Computed values

ZnCd2SeTe2 (P3m1, No. 156)
functional: GGA-PBEsol
remark: doubtful: the gap is so narrow that the bands may be inverted
reciprocal of the direction-averaged inverse hole effective mass: 0.158 m0

InScN2 (P3m1), +2% uniaxial strain along [1-100]
functional: MACE-MPA-0+D3(BJ) (machine-learned potential)
E(ε) − E(0): 2.262 meV per atom
stress along the uniaxial loading direction (positive for tension): 2.470 GPa

Ta3ZrSi4 (Pm, No. 6)
functional: PET-MAD-S 1.6 (machine-learned potential)
modulus of rigidity (Hill average): 108.8 GPa
Young's modulus E in the Hill approximation: 273.2 GPa
VRH Poisson's ratio: 0.256
longitudinal wave velocity of the polycrystalline aggregate: 5.771 km/s
polycrystalline transverse sound velocity: 3.307 km/s
Debye temperature ΘD from the average sound velocity: 438.0 K

VTaC2 (R-3m, No. 166)
functional: PET-MAD-S 1.6 (machine-learned potential)
heat of formation: -0.65 eV/atom

Ir3RhO8 (Cmmm, No. 65), +2% biaxial strain in the (001) plane
functional: vdW-DF
D(E) averaged from about 0.4 eV below to about 0.4 eV above EF: 0.550 states/eV per atom
E(ε) − E(0): 10.71 meV per atom
average in-plane stress (tensile positive): 7.387 GPa

ordered In0.25Sc0.25Al0.5N (Pmm2, No. 25)
functional: GGA-PBE
remark: without LO-TO splitting
maximum zone-center phonon frequency (no LO-TO splitting): 692 1/cm

TaSi (P63/mmc, No. 194)
functional: MACE-MPA-0 (machine-learned potential)
cell volume per atom: 20.9 Å³ per atom

AgW3Ta (Cm, No. 8), -1% uniaxial strain along [001]
functional: r²SCAN
remark: doubtful: the average over energy may be far from the value at the Fermi level itself, and can even change the other way
D(E) averaged from about 0.2 eV below to about 0.2 eV above EF: 0.619 states/eV per atom